Calculated properties

polar orthorhombic Hf0.5Zr0.5O2 (No. 29) with 3.12% of the anions replaced by N and 1.56% of the O sites vacant to balance charge, biaxially strained (-2%) (111) film, one Hf16Zr16O61N2 special quasi-random supercell, monodomain state, direction 1 the long axis and direction 3 the polar axis, with P measured from fluorite / DFT-PBEsol (remark: not checked against measurements) / elastic constant C44: 82 GPa / elastic constant C55: 89 GPa / elastic constant C66: 122 GPa
Pca2₁ ZrO2 with 3.12% Sc on cation sites and 1.56% H on anion sites, zero stress, single Zr31ScO63H SQS, single domain, axis 1 ∥ long axis, axis 3 ∥ P (fluorite reference) / DFT-HSE06 (remark: not checked against measurements) / elastic constant C44: 87 GPa / elastic constant C55: 82 GPa / elastic constant C66: 119 GPa
Hf0.5Zr0.5O2:(Si,Ce) in the polar Pca2₁ phase, on 6.25% and 6.25% of cation sites respectively, zero stress, single Hf14Zr14Si2Ce2O64 SQS, single domain, axis 1 ∥ long axis, axis 3 ∥ P (fluorite reference) / DFT (LDA) (remark: not checked against measurements) / elastic constant C44: 76 GPa / elastic constant C55: 60 GPa / elastic constant C66: 102 GPa
HfO2:(Sc,Mo) in the polar Pca2₁ phase, on 6.25% and 3.12% of cation sites respectively, zero stress, single Hf29Sc2MoO64 SQS, single domain, axis 1 ∥ long axis, axis 3 ∥ P (fluorite reference) / DFT (LDA) (remark: not checked against measurements) / elastic constant C44: 93 GPa / elastic constant C55: 97 GPa / elastic constant C66: 138 GPa